{"compound": "4H-SiC (000-1) surface with all dangling bonds capped by H", "system": "reaction SiH2(g) + H* → SiH3* (insertion in a surface bond) at a surface C atom, surface cell area 0.98 nm²", "method": "r²SCAN+rVV10", "remark": "not checked against measurements; a structure isn't fully relaxed", "adsorption energy of the reactant before it reacts (negative values mean binding) [eV]": -0.49, "energy change on going from the separated reactants to the product [eV]": -3.01}
{"compound": "INT2 for In–O cleavage by H2SO4 in the In2O3 cluster model In(OH)2(H2O)-OIn(OH)2(H2O) in aqueous solution", "system": "3 further explicit waters, etchant at 1 mol/L, its parts already together, a path on which the metal first binds the new group; at this point: with the bond whole and a new group other than water on the metal", "method": "ωB97M-V/SMD//B3LYP-D4", "Wiberg index of the scissile In–O bond to the leaving group": 0.19, "net atomic charge of the indium centre from intrinsic atomic orbitals [e]": 1.56, "IAO charge q(O) of the leaving atom [e]": -0.72}